{"compound": "Y3Ru2Au", "space_group": "P4/mmm", "method": "DFT (LDA)", "remark": "doubtful: it includes the strain energy of another functional's geometry", "E_form [eV atom⁻¹]": -0.52}
{"compound": "CuNi2Se6", "space_group": "#12", "method": "r2SCAN+rVV10", "E_form [eV atom⁻¹]": -0.23}
{"compound": "ScNb2O6", "space_group": "P21", "method": "optB88-vdW", "remark": "doubtful: it includes the strain energy of another functional's geometry", "E_form [eV atom⁻¹]": -3.20}
{"compound": "AlInPbF6", "space_group": "#149", "method": "rMS-RPBEl", "remark": "doubtful: it relaxed to a cell whose proportions differ from the given one's by over 8%", "E_form [eV atom⁻¹]": -2.51}
{"compound": "NiCr3", "space_group": "#223", "method": "AM05", "E_form [eV atom⁻¹]": 0.05}
{"compound": "C7H7NO2Se4", "space_group": "P21/c", "method": "PBEsol+D3(BJ)", "remark": "doubtful: it includes the strain energy of another functional's geometry", "E_form [eV atom⁻¹]": -0.07}
{"compound": "Ni4HfSi3", "space_group": "Cmm2", "method": "hybrid DFT (HSE06)", "remark": "doubtful: it relaxed to a cell whose proportions differ from the given one's by over 8%", "E_form [eV atom⁻¹]": -0.40}
{"compound": "NiCaBr6", "space_group": "#148", "method": "r2SCAN+rVV10", "remark": "doubtful: it includes the strain energy of another functional's geometry", "E_form [eV atom⁻¹]": -1.15}
{"compound": "GaFe6Ge", "space_group": "#187", "method": "N12", "E_form [eV atom⁻¹]": -0.21}
{"compound": "AgNiSc2", "space_group": "#123", "method": "TM", "remark": "doubtful: it includes the strain energy of another functional's geometry", "E_form [eV atom⁻¹]": -0.32}
{"compound": "CrTi3N4", "space_group": "#166", "method": "DFT (r2SCAN)", "remark": "doubtful: it includes the strain energy of another functional's geometry", "E_form [eV atom⁻¹]": -1.66}
{"compound": "Ta2ZrC", "space_group": "#65", "method": "DFT (r2SCAN)", "E_form [eV atom⁻¹]": -0.51}
{"compound": "In2AsSb2P5", "space_group": "#119", "method": "DFT (LDA)", "remark": "doubtful: it includes the strain energy of another functional's geometry", "E_form [eV atom⁻¹]": 0.20}
{"compound": "Hf4MoSe5Te5", "space_group": "P3m1", "method": "rev-vdW-DF2", "E_form [eV atom⁻¹]": -0.88}
{"compound": "AuBSe2", "space_group": "#122", "method": "PBEsol+D3(BJ)", "E_form [eV atom⁻¹]": 0.10}
{"compound": "AlGa5N3P3", "space_group": "#8", "method": "PET-MAD-S 1.6 (machine-learned potential)", "E_form [eV atom⁻¹]": -0.48}